First-principles data

formula & space group & method & result \\
\hline
Rb3V5O14 & P31m & DFT-r2SCAN & NLO coefficient d$_{powder}$ 11.5 pm/V; largest nonlinear optical coefficient d with fundamental and second harmonic polarised in the same direction 15.9 pm/V; Miller coefficient 0.417 pm/V \\
BaYGe$_{4}$N$_{7}$ & #186 & DFT-r2SCAN & rms atomic displacement of barium per Cartesian direction at 0 K 0.038 Å; rms atomic displacement of yttrium per Cartesian direction at 0 K 0.034 Å; rms atomic displacement of germanium per Cartesian direction at 0 K 0.034 Å; rms atomic displacement of nitrogen per Cartesian direction at 0 K 0.056 Å \\